First-principles data

hybrid DFT (HSE06) predicts that a Cl dopant on an O site (Cl_O) (site 1 of 4) in Ag2ZnSiO4 (space group Pc) (1 of 16 replaced) has a calculated widest DOS gap near the Fermi level EF of 1.971 eV and a calculated energy gap between occupied and unoccupied states of 0.000 eV. DFT (PBEsol) gives a (010) slab of MgTiAu4 (film thickness ca. 9 Å, Miller indices {001} in the underlying tetragonal lattice, Cu substitution at the outermost Au positions) a net magnetization of 0.22 μ_B/atom. PET-OMAD-S (machine-learned potential) gives Ta4CS5 (space group C2/m) a Voigt–Reuss–Hill shear modulus of 59.19 GPa, a modulus of elasticity (Hill average) of 148.0 GPa, an isotropic Poisson ratio (VRH) of 0.250, an isotropic aggregate VP of 4.441 km s⁻¹, a polycrystalline transverse sound velocity of 2.562 km s⁻¹ and a Debye characteristic temperature from elastic data of 332.6 K. r²SCAN+rVV10 predicts that an Ag dopant on a Cu site (Ag_Cu) in Hf3Cu2Zn3 (space group P-62m) (1 of 6 replaced) has a DOS near EF (about ±0.4 eV) of 0.679 states/eV per atom. MACE-MPA-0 (machine-learned potential) gives CuAuSn (space group I4/mmm) a formation energy of -0.09 eV atom⁻¹. r²SCAN+D4 gives a B atom occupying a Zn lattice site (site 2 of 6) in CdZn6S7 (space group R3m, rhombohedral) (substitution level 1/18) a substitution energy E_sub of 3.89 eV. DFT (r2SCAN) predicts that a Te dopant on a P site (Te_P) (site 4 of 4) in In7AlP8 (space group Fmm2) (doped with 6.25% tellurium) has a cell parameter a of 8.361 Å, a unit cell dimension b of 16.72 Å, a c-axis length of 11.80 Å, an avg. dopant–NN distance (4 neighbors) of 2.834 Å and a volumetric strain based on volume per atom of 3.038 %. hybrid DFT (HSE06) predicts that Cu2AlBS4 (space group C2) has a calculated band gap Eg of 3.05 eV. hybrid DFT (HSE06) gives Cd substituting for Ga in Y2Ir3GaSi4 (space group P-4m2) (1 in 4) a DOS near EF (about ±0.4 eV) of 0.356 states/eV per atom. DFT (LDA) predicts that Nb2Mn3Ge (space group R-3m) has a DOS near EF (about ±0.4 eV) of 1.144 states/eV per atom, a degree of spin polarisation around EF of 38.24 % and a largest single-site spin moment (m_max) of 0.919 μ_B. hybrid DFT (HSE06) gives Ca2Nb2O7 (space group C2/m) a calculated band gap Eg of 5.77 eV. When Ca2Nb2O7 (phase not stated) is measured, the band gap is 4.3 eV (powder). hybrid DFT (HSE06) predicts that a neutral Ge vacancy defect (Vac_Ge) (site 3 of 3) in Si2CGe (space group Pmm2) (48-atom supercell, elemental reference states) (remark: doubtful: it includes the strain energy of another functional's geometry) has a ΔEf of 0.35 eV.